Calculated properties

With DFT-r2SCAN, we obtain for Hf$_{12}$Co$_{3}$Pt [Fm-3, #202] (remark: doubtful: the cell and its end members may not have kept one structure) an energy of mixing from Hf3Pt and Hf3Co in the Pm-3n structure of 1.305 meV/atom.